Calculated properties

- triclinic C$_{20}$H$_{22}$N$_2$O [No. 1]: r²SCAN+rVV10 d$_{NN}$(H–N) 1.02 Å, d$_{NN}$(C–H) 1.08 Å, d$_{NN}$(C–O) 1.25 Å, d$_{NN}$(C–N) 1.34 Å, d$_{NN}$(C–C) 1.37 Å
- monoclinic CoCs$_2$Br$_4$ [No. 11]: r²SCAN+U+rVV10 calculated band gap 3.3 eV
- tetragonal Ni$_8$Mg [No. 139]: r2SCAN L* value 85, CIE a* 0.00, CIE 1976 b* coordinate 3, C*$_{ab}$ 3
- YTe [P-6m2]: r²SCAN+rVV10 imaginary part of the interband dielectric function at 0.5 eV 0.00, imaginary part of the interband dielectric function at 0.75 eV 0.04, imaginary part of the interband dielectric function at 1 eV 1.3, imaginary part of the interband dielectric function at 1.25 eV 4.0, imaginary part of the interband dielectric function at 1.5 eV 7.4, imaginary part of the interband dielectric function at 2 eV 7.5
- Cs2ZnNp2S6 [C2/m, no. 12]: r²SCAN+rVV10 hole effective mass along the b axis 16 m_0, hole mass 3° off the a-axis 28 m_0
- SrMg2In [Cmcm]: r2SCAN second-order elastic constant C$_{44}$ 8.2 GPa, second-order elastic constant C$_{55}$ 25.3 GPa, second-order elastic constant C$_{66}$ 20.0 GPa
- Zr2Mo3Ir [P63/mmc]: r2SCAN maximum ρλ over the transport axes 12.6 ×10⁻¹⁶ Ω m²
- hexagonal Rh$_6$CaSi$_3$As [No. 187]: r2SCAN d$_{NN}$(Rh–Si) 2.41 Å, d$_{NN}$(Rh–As) 2.45 Å, d$_{NN}$(Ca–Rh) 3.04 Å
- rhombohedral Co$_2$Fe$_3$CrP$_6$O$_{24}$ [No. 146]: HSE06 largest magnitude of the magnetisation integrated over one Fe-centred atomic sphere 4.04 μ_B, largest magnitude of the magnetisation integrated over one Co-centred atomic sphere 3.15 μ_B, largest magnitude of the magnetisation integrated over one Cr-centred atomic sphere 1.66 μ_B, largest magnitude of the magnetisation integrated over one O-centred atomic sphere 0.13 μ_B
- hexagonal PbO [No. 186]: r²SCAN+rVV10 effective hole mass parallel to the ab plane 2.4 m_0, hole effective mass along the c axis 0.66 m_0
- monoclinic TcRb$_2$CsCl$_8$ [No. 10]: r²SCAN+rVV10 energy offset ΔE to the next same-spin valence band 0.11 eV
- Mn(PO4)F [P-1]: r²SCAN+U V/N 11 Å³/atom
- orthorhombic Tl$_5$Dy$_3$ [No. 63]: r2SCAN imaginary part of the interband dielectric function at 0.5 eV 79, imaginary part of the interband dielectric function at 0.75 eV 51, imaginary part of the interband dielectric function at 1 eV 45, imaginary part of the interband dielectric function at 1.25 eV 36, imaginary part of the interband dielectric function at 1.5 eV 30, imaginary part of the interband dielectric function at 2 eV 21
- Na5PS4Cl2 [Amm2]: r2SCAN mean Bader charge on sodium atoms 0.87 e, mean Bader charge on phosphorus atoms 1.58 e, mean Bader charge on sulfur atoms -1.04 e, mean Bader charge on chlorine atoms -0.89 e
- orthorhombic Zn$_4$NiSc [No. 51]: r2SCAN DOS at E$_F$ 0.41 per eV per atom
- tetragonal IrRhWV [No. 119]: r2SCAN DOS at E$_F$ 0.73 per eV per atom